| Compound | Space group | Case | Method | Remark | Result |
|---|---|---|---|---|---|
| monoclinic HfO2 | P21/c | interstitial F next to interstitial H, charge +1, spin 1/2, about C1 symmetry, nucleus: Hf with 7 O at 2.05 to 2.24 Å, 3.06 Å from the atom with the most spin | PBEsol on HSE06 geometries | the isotropic part lacks core polarization | isotropic ¹⁷⁷Hf hyperfine coupling a -3.99 MHz; axial ¹⁷⁷Hf hyperfine coupling b (A∥ = a + 2b) -0.10 MHz |
| AlN | #186 | shear displacement of 1/3[1-100] across the (0001) slip plane, in the glide set | r²SCAN | - | slip vector length 1.794 Å |
| bare TiN(100) | - | reaction BuNH2 → C4H10N* + H* (by C-H scission, with the H going to the surface's N; BuNH2 = butylamine), 1.16 nm² cell | optB88-vdW//r2SCAN+rVV10 | not checked against measurements | reaction energy (from the separated reactants to the adsorbed products) 0.02 eV |
| fluorinated α-Al2O3(0001), θ(F) = 15.3 nm⁻² | - | reaction Al(acac)* + F* + Hacac(g) → Al(acac)2* + HF(g) at a top Al atom (originally bonded to 3 O and 3 F), 1.37 nm² cell | r2SCAN+rVV10 | not checked against measurements; a state may be metastable | reaction energy of the ligand's uptake 0.06 eV |